Calculated properties

| Compound | Symmetry | Case | Method | Remark | Result |
|---|---|---|---|---|---|
| SnPb3MgS5 | #160 | - | r²SCAN | - | formation energy -0.78 eV/atom |
| Nb2CN | #187 | (11-20) surface, film thickness 7.5 Å | v2-sregTM | - | electronic density of states near the Fermi level (within about 0.2 eV) 0.663 states/eV per atom |
| rocksalt ScS | #225 | B_S defect, 12.5% B substitution | TPSS | - | electronic density of states near the Fermi level (within about 0.4 eV) 0.373 states/eV per atom |
| Ag2CuCo7 | #38 | - | PET-OMat-S (machine-learned potential) | - | volume 12.6 Å3/atom |
| PdMoTiHf | #99 | (110) surface, film thickness 9.1 Å | r²SCAN | - | surface formation energy 2.16 J/m2 |
| Ni6Ir2Mn | #2 | (001) surface, film thickness 16.2 Å | GGA-PBEsol | not the ground state | magnetic moment 0.42 μ_B/atom |
| Mo8Ti | #139 | (110) surface, film thickness 13.3 Å | vdW-DF3-opt1 | - | work function 4.75 eV |
| GaPtLa2 | #11 | (010) surface, film thickness 8.6 Å | SG4 | - | electronic density of states near the Fermi level (within about 0.2 eV) 1.072 states/eV per atom |
| Hf5C4N | #12 | Mo_Hf defect (site 1 of 3), on 1 of 15 sublattice sites | HSE | - | substitution energy 3.21 eV |
| Y5Si3 | #193 | - | HSE | - | electronic density of states near the Fermi level (within about 0.4 eV) 0.435 states/eV per atom |
| MoWSSe3 | #187 | - | rVV10 | - | calculated width of the largest electronic gap close to EF 0.542 eV; calculated occupied-unoccupied gap 0.542 eV |
| KIBr2 | R-3m | (10-10) surface, 9.1 Å film | N12 | - | calculated energy gap 1.69 eV |
| double perovskite WNiCa2O6 | - | Mn_Ni defect, on 1 of 4 sublattice sites | LDA | doubtful: the moment doesn't fit the electron count, so bands are partly filled on this k-mesh | calculated width of the largest electronic gap close to EF 0.228 eV; calculated occupied-unoccupied gap 0.000 eV |
| Na5RbAs2 | #71 | (010) surface, film thickness 13.4 Å | sX-LDA | - | calculated energy gap 0.25 eV |
| CuAgSb | #129 | As_Sb defect, on 1 of 8 sublattice sites | r2SCAN+SOC | doubtful: it includes the strain energy of another functional's geometry | substitution energy 0.09 eV |
| InSc2N | #166 | neutral V_Sc defect, 28-atom supercell, referenced to the pure elements | r²SCAN | - | formation energy 3.26 eV |